DFT results

SevenNet-0 (machine-learned potential) predicts that BaScGeF (P4/nmm) has a bulk modulus B0 of 57 GPa.
PET-OMAD-S (machine-learned potential) predicts that YInN2 (I41/amd) has a bulk modulus B0 of 165 GPa.
rVV10 predicts that V2TiWS8 (Pmm2) has a bulk modulus B0 of 52 GPa.
PET-MAD-S 1.6 (machine-learned potential) predicts that HfTiZnGa (I-4m2) has a bulk modulus B0 of 110 GPa.